{"compound": "Ga2AlBAs4", "space_group": "R3m", "system": "(11-20) surface, 9.6 Å film", "method": "HSE06", "EA [eV]": 4.16}
{"compound": "SrTa2O6", "system": "(010) film, about 8 Å thick (on the ordered crystal's own axes)", "method": "HSE06", "EA [eV]": 2.17}
{"compound": "AgIBr2", "space_group": "C2/m", "system": "(100) surface, 3.7 Å film", "method": "PBEsol+D3(BJ)", "EA [eV]": 4.71}
{"compound": "Zr2N2S", "space_group": "P-3m1", "system": "(11-20) surface, 3.6 Å film", "method": "HSE06", "EA [eV]": 3.49}
{"compound": "ordered GaP0.4Sb0.6(100)", "space_group": "Imm2", "system": "d_slab = 4.1 Å", "method": "HSE06", "EA [eV]": 3.55}
{"compound": "ordered In0.5Ga0.5F3(11-20)", "space_group": "R-3", "system": "d_slab = 7.8 Å", "method": "PBEsol", "EA [eV]": 6.31}
{"compound": "Br2Cl4Cs2Ir(100)", "space_group": "I4/mmm", "system": "d_slab = 7.4 Å", "method": "HSE12", "remark": "doubtful: this k-mesh is coarse for a metal", "EA [eV]": 5.53}
{"compound": "PbSnSe2", "space_group": "R-3m", "system": "(11-20) surface, 4.3 Å film", "method": "PBEsol", "EA [eV]": 3.45}